DFT results

formula & symmetry & case & theory & remark & result \\
\hline
tetragonal MnF4 (manganese(IV) fluoride) & I-42d, no. 122 & temperature: 300 & Boltzmann equation in r2SCAN+U & without scattering by spins & average lattice thermal conductivity at room temperature (r2SCAN+U) 0.52 W m⁻¹ K⁻¹; r2SCAN+U BTE phonon thermal conductivity κ_ph in the direction of poorest heat conduction at room temperature 0.47 W m⁻¹ K⁻¹ \\
monoclinic Na2NiO3 (sodium nickel oxide) & C2/m, no. 12 & temperature: 300 & Boltzmann equation in r2SCAN+U & - & average lattice thermal conductivity at room temperature (r2SCAN+U) 9.55 W m⁻¹ K⁻¹; r2SCAN+U BTE phonon thermal conductivity κ_ph in the direction of poorest heat conduction at room temperature 6.76 W m⁻¹ K⁻¹; κ_L,max/κ_L,min at room temperature from the r²SCAN+U phonon BTE 1.83; mean relative phonon linewidth at room temperature (BTE, r2SCAN+U) 1.2 %; wave-like tunneling fraction of the lattice thermal conductivity at room temperature from the Boltzmann transport equation with r2SCAN+U 5 % \\